Simulation summary

[r2SCAN on r2SCAN+rVV10 geometries] free-standing (011) slab of polar orthorhombic (Pca21) HfO₂ with 8 cation layers, c as the polar axis, 1 O removed from each side per 37 Å² cell, 2 Cl added for every O removed (remark: not checked against measurements; it may have no barrier to the lower form; only metastable): difference in vacuum energy level, positively poled face minus negatively poled face = -1.39 eV
[r2SCAN+rVV10] free-standing (011) slab of polar orthorhombic (Pca21) ZrO₂ with 8 cation layers, Ps along c, 1 × (Cl⁻ on the + face, H⁺ on the − face) adsorbed per cell of area 38 Å² (remark: not checked against measurements; sensitive to the arrangement of H): difference in vacuum energy level, positively poled face minus negatively poled face = 2.62 eV
[r2SCAN+rVV10] free-standing (011) slab of polar orthorhombic (Pca21) Hf₀.₅Zr₀.₅O₂ with 8 cation layers, spontaneous polarization along c, Hf and Zr on alternating atomic planes, substitutional NH on O sites at 3 per 37 Å² of each surface (remark: not checked against measurements; it may have no barrier to the lower form; sensitive to the arrangement of H; only metastable): difference in vacuum energy level, positively poled face minus negatively poled face = -0.76 eV